Calculated properties

Crystal; Space group; Case; Theory; Density of states N(E) averaged over approximately E_F ± 0.2 eV [states/eV per atom]
Ti2Pd3; Cmcm; (100) surface, 21.1 Å film; vdW-DF2; 1.166
Pd4Ag3; I4/mmm; (101) surface, 8.3 Å film; r2SCAN; 0.790